Simulation summary

According to LDA, silver (Ag) [R-3m] (under 2 GPa pressure) has a density of states within about 0.2 eV of the Fermi energy of 0.282 states/eV per atom and a ⟨vF⟩ of 12.88 10⁵ m/s.

According to MACE-MPA-0 (machine-learned potential), Mn5Co4Pd [P4/m] has a GH of 85.21 GPa, an E_Hill of 218.8 GPa, an elastic constant C11 of 284.2 GPa, an elastic constant C12 of 92.00 GPa, an elastic constant C13 of 132.2 GPa and an elastic constant C33 of 236.4 GPa.

According to HSE06@PBE, Pb2Ge3C5 [C2] has a computed energy band gap of 1.72 eV.

According to r²SCAN, Sr2ZrTiO6 [Fm-3m] (-1% uniaxial strain along [001]) has a strain energy Es of 1.381 meV per atom and a σ_uniaxial (tensile > 0) of -3.212 GPa.